Simulation summary

We ran DFT-r2SCAN on Co4AgPd in P4/mmm, #123 and found that its magnetic moment is 1.29 μB/atom. We ran DFT-PBEsol on Co5Ni2Si2Ge2 in P3m1, #156 (-1% uniaxial strain along [11-20]) and found that its magnetic moment is 0.05 μB/atom.